Task: estimate the HSE06 result for interstitial Ta in rhombohedral Bi2Te3 (R-3m).
Answer: d_min(Ta–Te), q = +5 2.69 Å, d_min(Ta–Te), q = +4 2.80 Å, d_min(Ta–Te), q = +3 2.83 Å, d_min(Ta–Te), q = +2 2.83 Å and d_min(Ta–Te), q = +1 2.78 Å